DFT results

reaction Mo(CH2CHCH2)Cp(CO)2* → Mo(CH2CCH2)Cp(CO)2* + H* on Mo(321) precovered with 1.8 CH2CHCH2 per nm², 1.67 nm² cell; harmonic transition-state theory on r²SCAN+rVV10//rev-vdW-DF2 (remark: the same calculation in rev-vdW-DF2 missed its lab check on clean surfaces' barriers; the layer rearranges into a higher form than its reference, and a lower one may exist; an adsorbate's ring lies on the surface, and has nearly left its metal; the search may have missed a lower arrangement of the layer; may be too fast, as any rise to the separated fragments isn't counted); log10 k_f(200 °C) in s⁻¹ 3.4; log10 k_f(300 °C) in s⁻¹ 5.3; log10 k_f(400 °C) in s⁻¹ 6.6
HCOOH* → CHOH* + O* on Ru(101̄5) precovered with 5.9 C₂H₅/nm², 1.35 nm² cell; harmonic transition-state theory on RPBE//rev-vdW-DF2 (remark: the layer rearranges into a higher form than its reference, and a lower one may exist; the layer has a lower arrangement that the search missed; the search may have missed a lower arrangement of the layer; the reactant is unbound in this method, so this means little); log10 k_f(200 °C) in s⁻¹ -0.2; log10 k_f(300 °C) in s⁻¹ 2.0; log10 k_f(400 °C) in s⁻¹ 3.6
the reaction (CH3)2NNH2* → N(CH3)2* + NH2* on Ir(111) precovered with 1.9 (Cp) per nm², 1.61 nm² cell; harmonic transition-state theory on r²SCAN+rVV10//rev-vdW-DF2 (remark: the same calculation in rev-vdW-DF2 missed its lab check on clean surfaces' barriers; the layer has a lower arrangement that the search missed; may be too fast, as any rise to the separated fragments isn't counted); log10 k_f(200 °C) in s⁻¹ 10.3; log10 k_f(300 °C) in s⁻¹ 10.7; log10 k_f(400 °C) in s⁻¹ 10.9
reaction Rh(acac)(cod)* → Rh(CH3C(O)CHC(CH2)O)(cod)* + H* on Rh(111) precovered with 5.7 CO per nm², 1.57 nm² cell, acac: acetylacetonate, cod: 1,5-cyclooctadiene; harmonic transition-state theory on RPBE//rev-vdW-DF2 (remark: may be too fast, as any rise to the separated fragments isn't counted; the reactant is unbound in this method, so this means little); log10 k_f(200 °C) in s⁻¹ 7.8; log10 k_f(300 °C) in s⁻¹ 8.8; log10 k_f(400 °C) in s⁻¹ 9.4